Calculated properties

Si substituting for Al at the Σ9 (221)[1-10] symmetric tilt grain boundary in CsCl-type NiAl, substituting for Al 2.2 Å from the boundary plane, one solute atom per 0.74 nm² by r2SCAN (remark: not checked against measurements) → segregation energy E_seg (zero: solute substituting in bulk NiAl, negative: bound) -0.15 eV